Formula & Symmetry & Theory & Remark & Highest phonon wavenumber at q = 0 (without LO–TO splitting) [cm^-1] \\
\hline
tetragonal RuWCN & I4$_{1}$md & GGA-PBEsol & without LO-TO splitting & 651 \\